Simulation summary

formula & symmetry & system & theory & formation energy [eV/atom] & experiment \\
\hline
La6PtGa2 & P-62m & - & r2SCAN & -0.61 & - \\
Ag$_{15}$Ge$_2$P$_{15}$N$_{32}$ & I-4 & - & HSE06 & -0.06 & - \\
Ba$_3$W$_2$O$_9$ & R-3c & - & r2SCAN+rVV10 & -2.98 & - \\
CaCu4Al & Cmmm & - & r2SCAN & -0.21 & - \\
MoO3 & P4bm & - & r2SCAN+U & -1.87 & MoO3 (orthorhombic MoO3 type, Pnma): formation enthalpy -180.3 kcal/mol (298 K) \\
MgNiIr & Cmcm & - & PBEsol & -0.27 & - \\
W$_8$ZnSi & P4/nmm & - & r2SCAN & 0.08 & - \\
Ba$_4$Sc$_3$NpO$_{12}$ & Im-3m & spin polarization neglected & r2SCAN & -3.35 & - \\